[r²SCAN] ZrSSe, sheet (remark: doubtful): electron affinity = 5.09 eV
[rev-vdW-DF2] magnesium metagermanate [P2₁/m], free-standing 2D crystal, number of layers: 2: electron affinity = 4.92 eV
[PBEsol] Ga4Se3Te3 [Cm], (010) surface, 6.1 Å film: electron affinity = 4.19 eV
[LDA] Sn₂TeSe₆, neutral Se-on-Sn antisite defect in a sheet, simulation box of 27 atoms: electron affinity = 5.04 eV
[HSE06] YCaO₂Cl(010) surface [C2/m], film thickness 5.9 Å: electron affinity = 1.31 eV
[HSE06] indium orthoniobate(010) surface [P2/c], film thickness 17.4 Å: electron affinity = 3.12 eV
[r²SCAN] GaTlO₂(010) surface [Ima2], film thickness 4.0 Å: electron affinity = 3.04 eV
[HSE06] AlGa₄PSb₄(100) surface [Imm2], film thickness 6.4 Å: electron affinity = 4.57 eV
[TASK] Mg₂SeTe(112̄0) surface [R3m], film thickness 15.3 Å: electron affinity = 2.13 eV
[PBEsol] Ca5MnP4 [Cm], (010) surface, 6.1 Å film (remark: not the ground state): electron affinity = 3.16 eV
[r²SCAN] YbCeSe3 [Cmcm], (110) surface, 7.6 Å film (remark: 4f levels left out): electron affinity = 5.07 eV
[r2SCAN+rVV10] Sn2SSe [Pmc21], sheet, 1 layer: electron affinity = 3.22 eV
[PBEsol] SrCO3 [P21/m], (010) surface, 5.1 Å film: electron affinity = 2.12 eV
[LDA] yttrium tribromide, free-standing 2D crystal: electron affinity = 3.54 eV
[rev-vdW-DF2] PdGeS₃ [Cmc2₁], free-standing 2D crystal, number of layers: 2: electron affinity = 4.99 eV
[HSE06] UO2F2, S substituting for F in a sheet, 1 in 14 (remark: doubtful: the result may have an error that comes from the set-up or the analysis): electron affinity = 7.27 eV
[PBEsol] AuCaP(112̄0) surface [P6₃/mmc], film thickness 8.5 Å: electron affinity = 3.36 eV
[AM05] rutile MgF2 [P42/mnm], (110) surface, 13.1 Å film: electron affinity = 2.81 eV
[r2SCAN+rVV10] CoI3 [R-3], sheet, 3 layers: electron affinity = 4.70 eV
[r²SCAN] GaAl4AsSb4 [R3m], (11-20) surface, 4.3 Å film: electron affinity = 3.66 eV
[HSE03] CuMgAs(112̄0) surface [P3m1], film thickness 6.2 Å: electron affinity = 4.14 eV
[TPSS] LaFI₂ [P6₃/mmc], free-standing 2D crystal, 1 ML: electron affinity = 3.73 eV
[HISS] MnRbCs₂O₄(100) surface [Imm2], film thickness 12.5 Å: electron affinity = 1.45 eV
[PBEsol] Ga₄InPAs₄(100) surface [Imm2], film thickness 8.1 Å: electron affinity = 4.07 eV